Calculated properties

Compound	Symmetry	Case	Method	Unit-cell edge length a [Å]	Mean dopant-site bond length (CN = 6) [Å]	Volume change per atom [%]
rock-salt zinc monoxide	Fm-3m	Cu substituting for Zn, 1 in 16	r²SCAN	4.278	2.136	0.100